Simulation summary

Within LAK on r²SCAN geometries, a Zn atom (bonded to 5 O at 1.94 to 2.24 Å) in amorphous InGaZnO4 (cooled at 270 K/ps) (defect-free, quenched sample 3) (remark: such values missed their lab check; a learned potential made the glass) is found to have a ⁶⁷Zn NMR quadrupolar coupling parameter C_Q of 24.4 MHz.